Simulation summary

r2SCAN predicts that an In atom (with a share of the trapped electrons; neighbours O at 2.16, 2.17 and 2.57 Å; H at 1.74 Å; nearest metal In at 2.76 Å; 1.53 Å from the defect) at an O vacancy with one H 2.4 Å away (charge -1; as H on metal; the missing O was bonded to 2 In, 1 Ga and 1 Zn; the metals nearest to the vacant site are In at 1.5 Å, In at 1.8 Å, Zn at 2.6 Å, Ga at 2.9 Å and Zn at 3.7 Å) in In-Ga-Zn oxide (amorphous, 5:1:3 metal atomic ratio) (remark: a learned potential made the glass; it may ionize in a larger cell; metals trap two of the electrons, and in HSE06 such forms are almost never as stable as charge +1) has a number of s electrons gained within the atom's sphere on introducing the defect of 0.18.